DFT results

Calculations on the (110) surface of La3ZnIn2 (P4/mmm) (10.6 Å film) with r2SCAN meta-GGA yield an avg. NN distance r_NN of 3.275 Å, an extent of the slab's atomic coordinates along the surface normal of 8.420 Å and a smallest interatomic separation of 3.120 Å.